Formula  Space group  Case  Theory  Remark  Result
orthorhombic MnSnSb$_{2}$O$_{8}$ (010) surface  Cmmm  3.4-Å-thick slab  DFT-HSE06  not the ground state; doubtful: it includes the strain energy of another functional's geometry  surface energy σ 0.91 J m⁻²
L21 FeCo$_{2}$Ge  -  Ru at the Ge position (Ru$_{Ge}$), 1 of 8 replaced  DFT-PBEsol  -  DOS near E$_{F}$ (about ±0.4 eV) 0.926 states/eV per atom; DOS spin polarization near E$_{F}$ -47.96 %; total spin moment per cell 41.45 μ_B; largest single-site spin moment (m$_{max}$) 2.754 μ_B